At the r²SCAN level, the (101) surface of Ta4FePt [P4/mcc] (7.9 Å film) shows an average DOS within approximately ±0.2 eV of the Fermi level of 0.899 states/eV per atom.